Calculated properties

Calculations on Mg3Rh2 (P-3m1, trigonal) with LAK yield a N(E) within ~0.2 eV of E_F of 0.349 states/eV per atom.